ScPt2Si3 in C2/m was studied in r2SCAN, where its smallest silicon–silicon separation d_min equals 2.29 angstrom, its Pt–Si nearest-neighbor distance equals 2.37 angstrom and its Sc–Si nearest-neighbor distance equals 2.80 angstrom.

orthorhombic In3 Ti5 in Fmmm, #69 was studied in r2SCAN, where its smallest titanium–titanium separation d_min equals 2.86 angstrom and its Ti–In nearest-neighbor distance equals 2.89 angstrom.

Within r2SCAN+rVV10, Pb2ScAlSe5 in Cmc21 is found to have an Al–Se nearest-neighbor distance of 2.34 angstrom, a Sc–Se nearest-neighbor distance of 2.66 angstrom and a Pb–Se nearest-neighbor distance of 2.89 angstrom.

monoclinic C3 Cr4 Ga3 Ti2 in C2/c, #15 was studied in r2SCAN, where its Cr–C nearest-neighbor distance equals 1.98 angstrom, its Ti–C nearest-neighbor distance equals 2.10 angstrom and its Cr–Ga nearest-neighbor distance equals 2.67 angstrom.

Within r2SCAN+U, monoclinic Fe4 O9 Ta2 in Cc, #9 is found to have a Ta–O nearest-neighbor distance of 1.88 angstrom and a Fe–O nearest-neighbor distance of 2.00 angstrom.

Within r2SCAN+rVV10, triclinic C15H7FO2 in P-1, #2 is found to have a C–H nearest-neighbor distance of 1.08 angstrom, a C–O nearest-neighbor distance of 1.21 angstrom, a C–F nearest-neighbor distance of 1.34 angstrom and a smallest carbon–carbon separation d_min of 1.36 angstrom.

Within r2SCAN, Nb5As4 in I4/m is found to have a Nb–As nearest-neighbor distance of 2.64 angstrom.

monoclinic Hf1 Li2 S6 Sc2 in C2/m, #12 was studied in r2SCAN, where its Hf–S nearest-neighbor distance equals 2.54 angstrom, its Sc–S nearest-neighbor distance equals 2.57 angstrom and its Li–S nearest-neighbor distance equals 2.65 angstrom.

Within r2SCAN, rhombohedral Cr2 In1 K1 O8 in R-3, #148 is found to have a Cr–O nearest-neighbor distance of 1.60 angstrom, an In–O nearest-neighbor distance of 2.15 angstrom and a K–O nearest-neighbor distance of 3.01 angstrom.

Within r2SCAN+rVV10, trigonal ordered W0.75Mo0.25Se1.5S0.5 in P3m1, #156 is found to have a W–S nearest-neighbor distance of 2.43 angstrom, a Mo–Se nearest-neighbor distance of 2.52 angstrom and a W–Se nearest-neighbor distance of 2.52 angstrom.

monoclinic Cl4 In1 Li1 Sn1 in P2_1/m, #11 was studied in r2SCAN+rVV10, where its Li–Cl nearest-neighbor distance equals 2.28 angstrom, its Sn–Cl nearest-neighbor distance equals 2.53 angstrom and its In–Cl nearest-neighbor distance equals 2.80 angstrom.

Within r2SCAN, tetragonal Ga2 Nb1 Ti3 in P4/mmm, #123 is found to have a Ti–Ga nearest-neighbor distance of 2.73 angstrom and a Ti–Nb nearest-neighbor distance of 2.80 angstrom.